Simulation summary

rhombohedral AgInSe2 in R-3m, no. 166, +1.6% uniaxial strain along [1-100] / optB88-vdW / density of states within about 0.2 eV of the Fermi level: 0.374 states/eV per atom / mean Fermi velocity: 4.143 10⁵ m/s / energy relative to the unstrained cell: 1.098 meV/atom / uniaxial stress, positive in tension: 1.024 GPa
monoclinic Au3Ag2Sn in C2/m, no. 12, -1.5% biaxial strain in the (001) plane, other dimensions held / DFT-r2SCAN / density of states within about 0.2 eV of the Fermi level: 0.218 states/eV per atom / energy relative to the unstrained cell: 7.404 meV/atom / mean in-plane stress, positive in tension: -4.550 GPa
orthorhombic MoTiS4 in Cmmm, no. 65, on the lattice of MoZrS4 / DFT-PBEsol / density of states within about 0.2 eV of the Fermi level: 0.778 states/eV per atom
monoclinic ZrVS2Se2 in Pm, no. 6, +2% uniaxial strain along [001], other dimensions held / PBE+D3(BJ) / density of states within about 0.2 eV of the Fermi level: 0.477 states/eV per atom / spin polarisation near the Fermi level: 79.78 % / largest spin moment on one atom: 1.101 μB / energy relative to the unstrained cell: 2.693 meV/atom / uniaxial stress, positive in tension: 2.313 GPa
high-temperature LaIr2Si2, -1% uniaxial strain along [001] / optB88-vdW (remark: doubtful) / density of states within about 0.2 eV of the Fermi level: 0.573 states/eV per atom
trigonal ordered Si0.5Sn0.5 in P3m1, no. 156, at 4 GPa / revPBE+SOC / density of states within about 0.2 eV of the Fermi level: 0.147 states/eV per atom
AgCuAl2 in P3m1 / DFT-PBEsol / density of states within about 0.2 eV of the Fermi level: 0.272 states/eV per atom / mean Fermi velocity: 8.647 10⁵ m/s / Drude plasma energy (mean over directions): 6.844 eV / Drude plasma energy (in the basal plane): 6.968 eV / resistivity times mean free path, ρλ (mean over directions): 10.94 10⁻¹⁶ Ω m² / resistivity times mean free path, ρλ (in the basal plane): 10.52 10⁻¹⁶ Ω m²
hexagonal TaNb2CN2 in P-6m2, no. 187, +4.5% biaxial strain in the (0001) plane / WC / density of states within about 0.2 eV of the Fermi level: 0.447 states/eV per atom